According to rev-vdW-DF2, the elementary step SiH₃Cl* → SiH₂Cl* + H* on tetragonal MoSi₂(112) (Si termination) with PF₃ pre-adsorbed at 4.0 per nm² (slab cell with a surface area of 1.24 nm²) (remark: this method missed its lab check on clean surfaces' barriers; the layer has a lower arrangement that the search missed; the search may have missed a lower arrangement of the layer) has an energy of the activated complex relative to the reactant in the gas phase of 0.08 eV and a transition-state destabilisation relative to the clean surface, both energies referenced to the gas (positive = less stable) of 0.09 eV.